First-principles data

crystal	space group	case	method	remark	result
InGaZnO₄ (IGZO)	P2/m, No. 10	Al_Ga-Li_Zn complex, ordered cation arrangement, net magnetization 2 μB (q = +1), 1 μB (q = 0)	hybrid DFT (HSE06)	the pair isn't bound at some charges; such values missed their lab check	ħΩ (charge +1, +1/0 configuration coordinate) 27 meV; reorganisation energy λ for q = 0, starting at the q = +1 equilibrium geometry 1.14 eV; S (q = 0, from the q = +1 geometry) 30; ħΩ (charge 0, +1/0 configuration coordinate) 34 meV
silicon-I	-	Al_Si-Oᵢ complex, spin-polarized, total moment 0 μB at charge state +1 and 1 μB at charge state 0	DFT (r2SCAN)	one charge is never the lowest (negative U); one charge would lose its carrier to a band; one vibration describes it poorly; such values missed their lab check	ħΩ (charge +1, +1/0 configuration coordinate) 36 meV; ħΩ (charge 0, +1/0 configuration coordinate) 23 meV
monoclinic hafnium oxide	P2₁/c, No. 14	Hᵢ-Oᵢ complex, spin-polarized, total moment 1 μB at charge state 0 and 0 μB at charge state -1	DFT (r2SCAN)	one charge is never the lowest (negative U); such values missed their lab check	ħΩ (charge 0, 0/-1 configuration coordinate) 28 meV; reorganisation energy λ for q = -1, starting at the q = 0 equilibrium geometry 1.56 eV; S (q = -1, from the q = 0 geometry) 46; ħΩ (charge -1, 0/-1 configuration coordinate) 30 meV; PL FWHM (0 K, electron capture, initial charge 0) 0.60 eV
rhombohedral LaAlO3	R-3c	vacancy of Al, net spin 1 μB at charge -2 and 0 μB at charge -3	DFT (r2SCAN)	one charge is never the lowest (negative U); such values missed their lab check	ħΩ (charge -2, -2/-3 configuration coordinate) 24 meV; reorganisation energy λ for q = -3, starting at the q = -2 equilibrium geometry 0.45 eV; S (q = -3, from the q = -2 geometry) 8.4; ħΩ (charge -3, -2/-3 configuration coordinate) 28 meV; PL FWHM (0 K, electron capture, initial charge -2) 0.40 eV
sphalerite zinc telluride	-	V_Zn center, spin-polarized, total moment 1 μB at charge state -1 and 0 μB at charge state -2	hybrid DFT (HSE06)	such values missed their lab check	ħΩ (charge -1, -1/-2 configuration coordinate) 8 meV; reorganisation energy λ for q = -2, starting at the q = -1 equilibrium geometry 0.15 eV; S (q = -2, from the q = -1 geometry) 13; ħΩ (charge -2, -1/-2 configuration coordinate) 10 meV; PL FWHM (0 K, electron capture, initial charge -1) 0.12 eV
zinc-blende gallium arsenide	F-43m, No. 216	Ga_As center, spin-polarized, total moment 3 μB at charge state +1 and 2 μB at charge state 0	DFT (r2SCAN)	the spin is unsure; one charge would lose its carrier to a band; such values missed their lab check	ħΩ (charge +1, +1/0 configuration coordinate) 15 meV; reorganisation energy λ for q = 0, starting at the q = +1 equilibrium geometry 0.22 eV; S (q = 0, from the q = +1 geometry) 11; ħΩ (charge 0, +1/0 configuration coordinate) 19 meV; PL FWHM (0 K, electron capture, initial charge +1) 0.16 eV
tetragonal strontium titanate	I4/mcm, No. 140	Co_Ti center, total magnetic moment 3 μB for q = 0 and 4 μB for q = -1, metastable configuration at q = 0	hybrid DFT (HSE06)	depends on the cell's size; may include a distortion of the host itself; such values missed their lab check	ħΩ (charge 0, 0/-1 configuration coordinate) 39 meV; reorganisation energy λ for q = -1, starting at the q = 0 equilibrium geometry 1.33 eV; S (q = -1, from the q = 0 geometry) 30; ħΩ (charge -1, 0/-1 configuration coordinate) 38 meV; PL FWHM (0 K, electron capture, initial charge 0) 0.58 eV
sphalerite zinc selenide	-	As_Se center, spin-polarized, total moment 1 μB at charge state 0 and 0 μB at charge state -1	DFT (r2SCAN)	such values missed their lab check	ħΩ (charge 0, 0/-1 configuration coordinate) 13 meV; reorganisation energy λ for q = -1, starting at the q = 0 equilibrium geometry 0.23 eV; S (q = -1, from the q = 0 geometry) 12; ħΩ (charge -1, 0/-1 configuration coordinate) 17 meV; PL FWHM (0 K, electron capture, initial charge 0) 0.17 eV
wurtzite gallium nitride	-	Li_Ga-Zn_Ga complex, spin-polarized, total moment 2 μB at charge state -1 and 1 μB at charge state -2	DD-r2SCAN	the pair isn't bound at some charges; such values missed their lab check	ħΩ (charge -1, -1/-2 configuration coordinate) 36 meV; reorganisation energy λ for q = -2, starting at the q = -1 equilibrium geometry 0.80 eV; S (q = -2, from the q = -1 geometry) 17; ħΩ (charge -2, -1/-2 configuration coordinate) 43 meV; PL FWHM (0 K, electron capture, initial charge -1) 0.46 eV
rutile titanium dioxide	-	V_Ti center, spin-polarized, total moment 1 μB at charge state -3 and 0 μB at charge state -4	HISS	one charge is never the lowest (negative U); depends on the cell's size; such values missed their lab check	ħΩ (charge -3, -3/-4 configuration coordinate) 39 meV; reorganisation energy λ for q = -4, starting at the q = -3 equilibrium geometry 1.82 eV; S (q = -4, from the q = -3 geometry) 38; ħΩ (charge -4, -3/-4 configuration coordinate) 44 meV; PL FWHM (0 K, electron capture, initial charge -3) 0.66 eV
zinc-blende ZnS	F-43m	N on S's site, net spin 1 μB at charge +2 and 0 μB at charge +1	hybrid DFT (HSE06)	it has rearranged away from the named sites; such values missed their lab check	ħΩ (charge +2, +2/+1 configuration coordinate) 14 meV; reorganisation energy λ for q = +1, starting at the q = +2 equilibrium geometry 1.03 eV; S (q = +1, from the q = +2 geometry) 41; ħΩ (charge +1, +2/+1 configuration coordinate) 24 meV; PL FWHM (0 K, electron capture, initial charge +2) 0.21 eV
monoclinic zirconia	-	Fe_Zr center, spin-polarized, total moment 5 μB at charge state +1 and 4 μB at charge state 0	hybrid DFT (HSE06)	the spin is unsure; such values missed their lab check	ħΩ (charge +1, +1/0 configuration coordinate) 32 meV; reorganisation energy λ for q = 0, starting at the q = +1 equilibrium geometry 1.30 eV; S (q = 0, from the q = +1 geometry) 33; ħΩ (charge 0, +1/0 configuration coordinate) 34 meV; PL FWHM (0 K, electron capture, initial charge +1) 0.56 eV